Calculated properties

Calculations on Ir2PtCuAl4 [C222] with r2SCAN meta-GGA yield a density of states within about 0.2 eV of the Fermi level of 0.297 states/eV per atom.